Simulation summary

- (01$\bar{1}$2) δ-Sb$_2$Te surface: r2SCAN+D4 surface energy per unit area 0.43 J/m^2
- (100) Cu$_4$MgY surface (space group F$\bar{4}$3m, no. 216): r2SCAN surface energy per unit area 1.46 J/m^2
- (001) HfLa$_2$ surface (space group I4/mmm, no. 139): r2SCAN+rVV10 surface energy per unit area 0.74 J/m^2
- (102) GaIn$_2$BAs$_4$ surface (space group I$\bar{4}$, no. 82): r2SCAN surface energy per unit area 0.65 J/m^2
- Tl6Ti2O7 (space group R-3), (3-1-21) surface: r2SCAN+rVV10 surface energy per unit area 0.46 J/m^2
- (100) CuV surface (space group P4/nmm, no. 129): r2SCAN surface energy per unit area 2.14 J/m^2
- ScInAl2O6 (space group P-3m1), (01-11) surface: r2SCAN (remark: may be polar) surface energy per unit area 2.18 J/m^2
- (10$\bar{1}$0) NbSrON surface (space group P6$_3$mc, no. 186): r2SCAN surface energy per unit area 1.19 J/m^2
- (051) Ti$_2$Si surface (space group Immm, no. 71): r2SCAN surface energy per unit area 2.02 J/m^2
- (011) ordered Sr$_{0.5}$Ca$_{0.5}$I$_2$ surface (space group P2$_1$2$_1$2$_1$, no. 19): r2SCAN+rVV10 surface energy per unit area 0.31 J/m^2
- ZrSe2 (space group P63/mmc), (10-11) surface: r2SCAN surface energy per unit area 0.57 J/m^2
- (110) manganese disilicide surface (space group I4/mmm, no. 139): PBEsol surface energy per unit area 1.25 J/m^2